- SnGeSb4Te8, As substituting for Te (site 1 of 4) in a sheet, 1 in 16: DFT-PBEsol (remark: doubtful) ΔE_sub 0.9 eV
- HgGe2S2 (space group R-3m): DFT-PBEsol volume 23 Å3/atom
- indium gallium phosphide (InGa₆P₇) (space group No. 44), neutral Pᵢ center, 28-atom cell, from the pure elements: r²SCAN+D3(BJ)-ATM E_form 3.6 eV
- Ta-W-Mo compound Ta₃W₂Mo (space group No. 156), (112̄0) surface, 6.8 Å film: DFT-HSE06 (remark: doubtful: it includes the strain energy of another functional's geometry) E_surf 3.1 J m⁻²
- (1 0 0)-oriented HgZn₂S₂Te surface (space group No. 44), 8.0 Å film: HISS+SOC calculated lowest direct bandgap 2.719 eV
- (1 1 0)-oriented ordered FrBr₀.₄I₀.₆ surface (space group No. 12), 15.2 Å film: DFT-PBEsol ionization potential 5.1 eV
- Ti₃Nb₃GeSi₂ (space group No. 189): DFT-r2SCAN cell length a 6.848 Å, c-axis lattice parameter 3.558 Å, density ρ 6.333 g/cm³, average nearest-neighbor distance 2.594 Å, Nb–neighbour distance averaged over the 11 closest atoms 2.882 Å
- ordered PbSr₀.₅Ca₀.₅Te₂ (space group No. 10): DFT-r2SCAN bulk modulus B 40 GPa
- Rb₂SbF₅ (rubidium pentafluoroantimonate) (space group No. 63), (0 0 1) surface, 16.9 Å film: HISS+SOC E_vac − E_CBM 1.3 eV
- Fe3Pt2Ni3 (space group P4mm): PBEsol+DMFT maximum dynamically screened moment of a d shell in the paramagnetic state 2.569 Bohr magnetons, instantaneous d-shell moment (maximum over sites) 2.795 Bohr magnetons
- Ba-Pt-Pd compound Ba₂PtPd (space group No. 11), (0 1 0) surface, 9.2 Å film: LAK workfunction 2.8 eV
- RuWNiCuAl₄ (space group No. 42): DFT-HSE06 calculated E_gap 0.0 eV
- cesium potassium iodide (Cs₂KI₃) (space group No. 164), (112̄0) surface, 10.5 Å film: DFT-HSE06 average nearest-neighbor distance 3.633 Å, distance between the top and bottom atomic planes of the slab 8.336 Å, smallest interatomic separation 3.435 Å
- Cu-In-Sn compound Cu₄In₃Sn (space group No. 25), neutral v_Cu center (next to 2 Cu, 3 In and 4 Sn), 32-atom cell, from the pure elements: DFT-PBEsol E_form 0.4 eV
- strontium platinum silicide (SrPt₃Si₂) (space group No. 191), In_Si center, 1 in 12: r²SCAN+rVV10+SOC (remark: doubtful: it includes the strain energy of another functional's geometry) ΔE_sub 0.3 eV
- Ni-Cu-Ga compound Ni₃Cu₂Ga (space group No. 65), (1 0 0) surface, 7.3 Å film: DFT-PBEsol E_surf 2.1 J m⁻²